Compound; Space group; Theory; E_form [eV atom⁻¹]
La2BeNiO6; #225; r²SCAN+U; -2.7
CsMn2F5; #97; r2SCAN; -2.8